Computed values

Cs₂NaRhF₆ (Fm3̄m) | PBEsol, Reuss's bound at 300 K | Reuss lower bound on the bulk modulus at T = 300 K from GGA-PBEsol 34.6 GPa
CuSe (#216) | PBEsol, Reuss's bound at 300 K | Reuss lower bound on the bulk modulus at T = 300 K from GGA-PBEsol 79 GPa